Simulation summary

1. orthorhombic Pb3ZrF10 in Cmcm: r²SCAN shifted to the HSE06 gap with spin–orbit coupling refractive index at long wavelengths 1.80, electronic permittivity 3.24, refractive index at 589 nm 1.83, birefringence at long wavelengths 0.022, birefringence at 589 nm 0.022, Abbe number 39
2. KLi2AsSe4 in I-42m: r²SCAN+rVV10 shifted to the HSE06 gap refractive index at long wavelengths 2.29, electronic permittivity 5.25, refractive index at 589 nm 2.47, birefringence at long wavelengths 0.070, birefringence at 589 nm 0.087, onset of direct absorption at 1 per μm 2.70 eV
3. monoclinic CaYAgS3 in C2/m: r²SCAN shifted to the HSE06 gap refractive index at long wavelengths 2.46, electronic permittivity 6.04, refractive index at 589 nm 2.63, birefringence at long wavelengths 0.040, birefringence at 589 nm 0.058, onset of direct absorption at 1 per μm 2.55 eV
4. KSrY(BO3)2 in P21/m: r²SCAN shifted to the HSE06 gap refractive index at long wavelengths 1.70, electronic permittivity 2.87, refractive index at 589 nm 1.71, birefringence at long wavelengths 0.060, birefringence at 589 nm 0.063, Abbe number 59
5. K3Y2BiO6 in C2/m: r²SCAN shifted to the HSE06 gap with spin–orbit coupling refractive index at long wavelengths 2.00, electronic permittivity 3.99, refractive index at 589 nm 2.07, birefringence at long wavelengths 0.122, birefringence at 589 nm 0.131, Abbe number 19
6. stillwellite-type NdSiBO5 in P31: r²SCAN shifted to the HSE06 gap refractive index at long wavelengths 1.75, electronic permittivity 3.08, refractive index at 589 nm 1.77, birefringence at long wavelengths 0.021, birefringence at 589 nm 0.023, Abbe number 68
7. monoclinic BeAlH5 in P21: r²SCAN shifted to the HSE06 gap refractive index at long wavelengths 1.81, electronic permittivity 3.26, refractive index at 589 nm 1.84, birefringence at long wavelengths 0.040, birefringence at 589 nm 0.045, Abbe number 31
8. monoclinic CaC2O4N4H6 in P21/c: r²SCAN+rVV10 shifted to the HSE06 gap refractive index at long wavelengths 1.60, electronic permittivity 2.57, refractive index at 589 nm 1.62, birefringence at long wavelengths 0.123, birefringence at 589 nm 0.130, Abbe number 59
9. CsNpTaO6 in Imma: r²SCAN shifted to the HSE06 gap refractive index at long wavelengths 2.06, electronic permittivity 4.25, refractive index at 589 nm 2.13, birefringence at long wavelengths 0.017, birefringence at 589 nm 0.021, Abbe number 20
10. triclinic Ca10Al6Si13N30 in P1: r²SCAN shifted to the HSE06 gap refractive index at long wavelengths 2.06, electronic permittivity 4.22, refractive index at 589 nm 2.10, birefringence at long wavelengths 0.028, birefringence at 589 nm 0.034, Abbe number 34
11. rhombohedral BiCuS2 in R-3m: r²SCAN shifted to the HSE06 gap with spin–orbit coupling refractive index at long wavelengths 2.97, electronic permittivity 8.84, refractive index at 589 nm 3.69, birefringence at long wavelengths 0.095, birefringence at 589 nm 0.019, onset of direct absorption at 1 per μm 1.92 eV
12. tetragonal AgPbPuCl6 in P42nm: r²SCAN+rVV10 shifted to the HSE06 gap refractive index at long wavelengths 1.82, electronic permittivity 3.30, refractive index at 589 nm 1.85, birefringence at long wavelengths 0.036, birefringence at 589 nm 0.037, Abbe number 36
13. monoclinic MgV4O10 in Pm: r²SCAN+U shifted to the HSE06 gap refractive index at long wavelengths 2.26, electronic permittivity 5.12, refractive index at 589 nm 2.41, birefringence at long wavelengths 0.195, birefringence at 589 nm 0.299, onset of direct absorption at 1 per μm 2.60 eV
14. rhombohedral KTl2ScCl6 in R-3: r²SCAN+rVV10 shifted to the HSE06 gap refractive index at long wavelengths 1.85, electronic permittivity 3.42, refractive index at 589 nm 1.89, birefringence at long wavelengths 0.005, birefringence at 589 nm 0.005, Abbe number 26
15. monoclinic SrYAuSe3 in P21/m: r²SCAN+rVV10 shifted to the HSE06 gap refractive index at long wavelengths 2.73, electronic permittivity 7.46, refractive index at 589 nm 2.98, birefringence at long wavelengths 0.131, birefringence at 589 nm 0.281, onset of direct absorption at 1 per μm 0.97 eV
16. monoclinic Na2TlOsBr8 in P2/m: r²SCAN+rVV10 shifted to the HSE06 gap refractive index at long wavelengths 2.49, electronic permittivity 6.18, birefringence at long wavelengths 0.849, birefringence at 589 nm 2.099, onset of direct absorption at 1 per μm 1.08 eV, computed onset above band gap 0.07 eV
17. BiGa2Al(BO3)4 in C2: r²SCAN shifted to the HSE06 gap with spin–orbit coupling refractive index at long wavelengths 1.90, electronic permittivity 3.60, refractive index at 589 nm 1.94, birefringence at long wavelengths 0.083, birefringence at 589 nm 0.089, Abbe number 34
18. orthorhombic Ba2CoO4 in Pnma: r²SCAN+U shifted to the HSE06 gap refractive index at long wavelengths 2.03, electronic permittivity 4.14, refractive index at 589 nm 2.13, birefringence at long wavelengths 0.075, birefringence at 589 nm 0.085, Abbe number 13
19. triclinic Mn2Sb3O5I3 in P-1: r²SCAN+U+rVV10 shifted to the HSE06 gap refractive index at long wavelengths 2.26, electronic permittivity 5.09, refractive index at 589 nm 2.39, birefringence at long wavelengths 0.186, birefringence at 589 nm 0.268, Abbe number 11
20. orthorhombic Ba2Cu3O5 in Cmmm: r²SCAN shifted to the HSE06 gap refractive index at long wavelengths 2.39, electronic permittivity 5.70, refractive index at 589 nm 2.65, birefringence at long wavelengths 0.891, birefringence at 589 nm 1.279, onset of direct absorption at 1 per μm 2.97 eV
21. tetragonal Li2HgHfF8 in I-4: r²SCAN shifted to the HSE06 gap refractive index at long wavelengths 1.57, electronic permittivity 2.46, refractive index at 589 nm 1.58, birefringence at long wavelengths 0.015, birefringence at 589 nm 0.016, Abbe number 69
22. Yb2(C3H2O6)3·6H2O in R32: r²SCAN+rVV10 shifted to the HSE06 gap refractive index at long wavelengths 1.50, electronic permittivity 2.26, refractive index at 589 nm 1.51, birefringence at long wavelengths 0.038, birefringence at 589 nm 0.039, Abbe number 76
23. Mg2In2Se5 in P-3m1: r²SCAN+rVV10 shifted to the HSE06 gap refractive index at long wavelengths 2.54, electronic permittivity 6.45, refractive index at 589 nm 2.77, birefringence at long wavelengths 0.230, birefringence at 589 nm 0.392, onset of direct absorption at 1 per μm 1.84 eV
24. tetragonal Rb2TcBr2Cl4 in I4/mmm: r²SCAN+rVV10 shifted to the HSE06 gap refractive index at long wavelengths 1.95, electronic permittivity 3.78, refractive index at 589 nm 2.04, birefringence at long wavelengths 0.093, birefringence at 589 nm 0.129, Abbe number 12